| compound | space group | system | functional | remark | substitution energy E<sub>sub</sub> [eV] |
|---|---|---|---|---|---|
| V9Te8 | P1 | Nb substituting for V (site 1 of 9), 1 in 18 | r2SCAN+D3(BJ)-ATM | doubtful: it includes the strain energy of another functional's geometry | -0.12 |
| Sc5Ga2Si | Fmmm | Mg substituting for Sc (11-fold site), 1 in 20 | rev-vdW-DF2 | doubtful: it includes the strain energy of another functional's geometry | 0.72 |
| Sn<sub>6</sub>Ge<sub>5</sub>Si | P3m1, No. 156 | substitutional gallium impurity at the germanium site (site 2 of 5), site fraction 1/15 | LDA | doubtful: it includes the strain energy of another functional's geometry | -0.40 |
| YPd<sub>4</sub>Zn<sub>8</sub> | C2/m, No. 12 | substitutional aluminum impurity at the zinc site (12-fold site), site fraction 1/16 | PBEsol | - | -0.57 |
| YScO<sub>3</sub> | R3, No. 146 | substitutional lead impurity at the scandium site (site 2 of 2), site fraction 1/8 | WC | doubtful: it includes the strain energy of another functional's geometry | 7.27 |
| TaPd | P4/nmm, No. 129 | substitutional aluminum impurity at the tantalum site, site fraction 1/16 | r2SCAN | - | -0.80 |
| ScHfRuNi | F-43m | Au substituting for Ru, 1 in 8 | optPBE-vdW | doubtful: it includes the strain energy of another functional's geometry | 0.51 |
| ordered MoS0.25Se0.25Te1.5 | P1 | Nb on the Mo site (Nb_Mo) (site 2 of 4), 1-in-16 replacement | BEEF-vdW | doubtful: it includes the strain energy of another functional's geometry | -1.01 |